First-principles data

crystal	case	functional	remark	binding energy against the free atom (positive if bound) [eV]
a single Mo adatom on bare TaC(100)	unreacted with the surface	PBEsol	the same calculation in r2SCAN+rVV10 missed its lab check	3.99